First-principles data

- two-step rhodium thermal ALD on a Rh(111) substrate with a Rh(hfacac)(CO)₂–O₃ pulse sequence, doses: 10 Pa for 2 s then 100 Pa for 10 s, with 5 s purges, hfac: hexafluoroacetylacetonate: a mean-field microkinetic model on rev-vdW-DF2 (worse than guessing on published processes) (remark: this model missed its lab check; the model has no sink for the precursor's carbon, so any that stays limits growth; self-limited growth) net Rh atom uptake per ALD cycle at 400 °C 5.0 atoms/nm²
- thermal ALD of RhSi on Si-terminated MnP-type RhSi(011) (axes b < a < c) from Rh(Me-amd)(CO)2, then SiCl4, then H2, doses: 10 Pa for 2 s then 100 Pa for 10 s then 100 Pa for 10 s, with 5 s purges, Me-amd: N,N'-dimethylacetamidinate: a mean-field microkinetic model on rev-vdW-DF2 (worse than guessing on published processes) (remark: this model missed its lab check; growth from the precursor alone may be false; the precursor already loosens a ligand as it lands; the model has no sink for the precursor's carbon, so any that stays limits growth; unlimited, CVD-like growth from an endless supply of gas, off the film's composition, with solid C favoured) net Rh atom uptake per ALD cycle at 200 °C 4.1 atoms/nm², net Si atom uptake per ALD cycle at 200 °C 0.0081 atoms/nm², net Rh atom uptake per ALD cycle at 300 °C 380 atoms/nm², net Si atom uptake per ALD cycle at 300 °C 0.13 atoms/nm², net Rh atom uptake per ALD cycle at 400 °C 14000 atoms/nm², net Si atom uptake per ALD cycle at 400 °C 0.54 atoms/nm²